the Bethe-Salpeter equation for an X-ray absorption spectrum (on r²SCAN's bands) gives BeF7N (#36) a Bethe–Salpeter Be 1s photoabsorption cross section at the lowest-energy peak of 11.4 Mb.
r²SCAN predicts that HK2NbO4 (#7) has a density of 3.65 g/cc, an E_hull (compound itself excluded from the hull) of 7 meV per atom and an E_coh of 5.00 eV per atom.
r²SCAN gives Mg2NaPd2Pt (#123) a magnetic moment per atom of 0.00 μB/atom.
HSE06 gives AgCs2I5Pd (#25) a calculated bandgap of 1.61 eV.
PBEsol, for the best-conducting or the mean polarisation gives CaPtGe (Pnma) (wavelength: 633, thickness: 10) an energy of the lowest-lying plasmon mode for the most conducting or the mean polarization of 14.03 eV.
r²SCAN gives AlAs4CuGeSi (#82) a mean atomic volume of 21.6 Å³ per atom.
r²SCAN predicts that B4Li5 (#164) has a ΔHf of -0.17 eV per atom.
r²SCAN+rVV10 predicts that AlBe7F30K8Li5 (#25) has a density of 2.12 g/cc, an E_hull (compound itself excluded from the hull) of 35 meV per atom and an E_coh of 4.81 eV per atom.
a learned potential, quasi-harmonic to first order, on a structure that the potential relaxed and DFT didn't predicts that GeZr (#63) has an αc (300 K, MLIP) of 10.5 ppm/°C.
r²SCAN+rVV10 gives BiO6PaRb2 (#225) a density of 7.49 g/cc, an E_hull (compound itself excluded from the hull) of -35 meV per atom and an E_coh of 5.21 eV per atom.
r²SCAN gives Nb3O13ScSn4 (#1) a density of 5.50 g/cc and an E_coh of 5.92 eV per atom.
Boltzmann equation in r²SCAN predicts that N4WZn3 (#31) (temperature: 300) has an avg. lattice thermal conductivity (LTC) at room temperature with the r2SCAN meta-GGA of 37.1 W/mK, a smallest principal value of the lattice thermal conductivity tensor at room temperature from the Boltzmann transport equation with r²SCAN of 33.36 W/mK, a ratio of κL in the most conductive direction to that in the least conductive at room temperature (Boltzmann transport, r²SCAN) of 1.21, a mean relative phonon linewidth at room temperature (BTE, r2SCAN) of 0.6 % and a relative coherence contribution to the lattice thermal conductivity at room temperature (BTE, r2SCAN) of 0.0 %.